{"formula": "rhombohedral In7As4Sb3", "sg": "R3", "xc": "PBEsol", "enthalpy of formation [eV per atom]": -0.13}